Within MACE-MPA-0 (machine-learned potential), LiZnCdGaSe4 [No. 82] is found to have a bulk modulus of 40 GPa.